{"compound": "Ba2SrIn2As2P2", "space_group": "Cm", "method": "r2SCAN0", "theoretical electronic band gap [eV]": 1.83}